First-principles data

According to r²SCAN, the (110) surface of CaReN3 in C2/c has a VBM depth below vacuum of 5.38 eV.

At the r²SCAN level, the CuCsO (110) surface in I4/mmm shows a VBM depth below vacuum of 2.20 eV.